DFT results

SiO2(101) (α-cristobalite, 4.9 single silanols/nm²), band of the torsion of OH bonded to Si (mixed with the bend of HfH bonded to five C, N and O; the lower in wavenumber of 2 such; one mode per cell) at the reacting site after the step O-Hf(C5H5)(NMe2)2* → O-HfH(C5H5)(NMe2)* + MeN=CH2 (earlier: HfCp(NMe2)3 binds at O-H and loses NMe2 as HNMe2), simulation cell of 1.6 nm²; rev-vdW-DF2 (remark: such values missed their lab check in r2SCAN+rVV10; the product may have lower forms; less sure, as it couples to atoms that were held); harmonic wavenumber: 441 cm-1
the reaction Hf(N(CH3)2)N* → Hf(N(CH3)2)* + N* on Hf/N-terminated HfN(100); RPBE//rev-vdW-DF2 (remark: this method puts whole depositions too far uphill; the program warned about an electronic state); reaction energy (each species adsorbed separately): 2.74 eV
GSF configuration at 50% of the 1/6[11-2] slip vector on (111) in a chemically disordered fcc Ag0.75Zn0.25 alloy, without solute segregation; DFT (r2SCAN) (remark: rough); expansion normal to the fault: 0.06 Å
an O vacancy with 2 N in place of 2 O beside it near the interface of amorphous HfO2 on amorphous InGaZn4O7, 0.6 Å into the amorphous InGaZn4O7 from interface 1; TASK (remark: one site in one model; shallow levels aren't counted; the defect moves or rebonds away from this site; includes a wider rearrangement of the stack); stable charge with the Fermi level at the VBM of amorphous InGaZn4O7: 2 e; stable charge with the Fermi level at the CBM of amorphous InGaZn4O7: 0.00 e